1. Si3CO8 (space group #65): revPBE+D3(BJ) conduction-band effective mass 0.53 m₀
2. Sr2CaHf2O7 (strontium calcium hafnium oxide) (space group #107), at 4.5 GPa: PBE conduction-band effective mass 0.50 m₀
3. orthorhombic ZnSiN2: PBEsol conduction-band effective mass 0.33 m₀
4. Ba2ZrSnO6 (space group P4/mmm), +1% uniaxial strain along [100]: PBEsol conduction-band effective mass 0.31 m₀
5. HfTi2SiO8 (space group Pmmm): optB88-vdW+U conduction-band effective mass 0.89 m₀
6. Si2GeO6 (space group #21): PBE+D3(BJ) conduction-band effective mass 0.55 m₀
7. SiO2 (space group #1): PBEsol conduction-band effective mass 0.58 m₀; vs measured: SiO2 (amorphous): electron mass = 0.5 m_e (film, tunnelling effective mass, thermally grown thin oxide, Fowler-Nordheim tunnelling)
8. LuIn2GaO6 (space group R3): vdW-DF-cx conduction-band effective mass 0.23 m₀
9. gamma-TaNO: PBE conduction-band effective mass 1.13 m₀
10. CsAlO2 (cesium aluminum oxide) (space group #227): WC conduction-band effective mass 0.34 m₀
11. Hf2SnS3Se3, ultrathin sheet, +1.5% equibiaxial in-plane strain: PBE conduction-band effective mass 0.40 m₀
12. SrCaGaTaO6 (space group #82), under biaxial strain of +1.2% in the (001) plane: PBEsol (remark: doubtful) conduction-band effective mass 2.00 m₀
13. ScB5N6 (space group #155), at 1.5 GPa: LDA conduction-band effective mass 0.64 m₀
14. HfPtS4 (space group P2/m), -1.2% biaxial strain in the (100) plane: rev-vdW-DF2 conduction-band effective mass 0.42 m₀
15. In2GaAl3N6 (indium gallium aluminum nitride) (space group #8), [100]–[010] shear strain: +4.5%: PBE+D3 conduction-band effective mass 0.21 m₀
16. 1T-HfSe2 (space group #164): PBE+D3(BJ) (remark: doubtful: the gap is so narrow that the bands may be inverted) conduction-band effective mass 0.40 m₀
17. BaTe2 (barium telluride) (space group #140), under biaxial strain of -1% in the (001) plane: PBE (remark: doubtful: the gap is so narrow that the bands may be inverted) conduction-band effective mass 0.35 m₀
18. marcasite-type RuAs2: WC conduction-band effective mass 0.81 m₀
19. SnGeSe2, ultrathin sheet, +4% equibiaxial in-plane strain: PBEsol conduction-band effective mass 0.24 m₀
20. Li2Mg2NP (space group #160): LDA conduction-band effective mass 0.19 m₀
21. In3AlN4 (space group Pm): GLLB-SC conduction-band effective mass 0.11 m₀
22. Li2TaAsO6 (space group #148): PBEsol conduction-band effective mass 0.68 m₀
23. GeZrO4 (space group #65): PBEsol conduction-band effective mass 0.37 m₀
24. InAl2P3 (indium aluminum phosphide) (space group #156): PBE conduction-band effective mass 0.35 m₀
25. Mg4IBr7 (space group #8): r2SCAN conduction-band effective mass 0.31 m₀
26. Cs3AgO (cesium silver oxide) (space group #194), (10-10) in-plane biaxial strain of -3%, no out-of-plane cell relaxation: PBEsol (remark: doubtful) conduction-band effective mass 0.49 m₀
27. CsMgF3 (cesium magnesium fluoride) (space group #221), +1.5% uniaxial strain parallel to [111]: PBE+D3(BJ) conduction-band effective mass 0.44 m₀
28. Sr3ZrTi2O9 (space group P4/mmm): r2SCAN conduction-band effective mass 0.69 m₀
29. YSc2AlN4 (yttrium scandium aluminum nitride) (space group #6): PBE conduction-band effective mass 0.72 m₀
30. TaVO5 (tantalum vanadium oxide) (space group #31), lattice parameters set to TaNbO5 values: LDA conduction-band effective mass 4.39 m₀
31. MgZnO2 (space group P3m1), +0.8% biaxial strain in the (0001) plane: PBE conduction-band effective mass 0.27 m₀
32. cubic GeTiO3: TASK (remark: doubtful) conduction-band effective mass 0.69 m₀